Computed values

Q: What does DFT-r2SCAN give for cubic gallium monoarsenide (GaAs) [F-43m, no. 216] (tensile axis [111], superimposed isotropic tension held at 2 GPa, remaining stresses relaxed, with the hydrostatically expanded crystal as the stress and strain reference)?
A: The d(Ga–As) of the most stretched bond at tensile strain ε = 0% is 2.480 Å, the d(Ga–As) of the most stretched bond at tensile strain ε = 1% is 2.496 Å, the d(Ga–As) of the most stretched bond at tensile strain ε = 2.5% is 2.522 Å, the d(Ga–As) of the most stretched bond at tensile strain ε = 5% is 2.571 Å, the d(Ga–As) of the most stretched bond at tensile strain ε = 7.5% is 2.629 Å and the d(Ga–As) of the most stretched bond at tensile strain ε = 10% is 2.697 Å.